First-principles data

La2YNi [Cmcm, no. 63] | r2SCAN meta-GGA | ⟨q_Bader⟩(La): 0.60 e | ⟨q_Bader⟩(Y): 0.64 e | ⟨q_Bader⟩(Ni): -1.84 e
Ce4Pu3O12 [P-1, no. 2] | r²SCAN+U | ⟨q_Bader⟩(Ce): 2.22 e | ⟨q_Bader⟩(Pu): 2.34 e | ⟨q_Bader⟩(O): -1.33 e
Tl2Fe2O7 [R-3m, no. 166] | r²SCAN+U | ⟨q_Bader⟩(Tl): 1.69 e | ⟨q_Bader⟩(Fe): 2.00 e | ⟨q_Bader⟩(O): -1.06 e
Y2CuZn2 [C2/m, no. 12] | r2SCAN meta-GGA | ⟨q_Bader⟩(Y): 1.53 e | ⟨q_Bader⟩(Cu): -0.93 e | ⟨q_Bader⟩(Zn): -1.07 e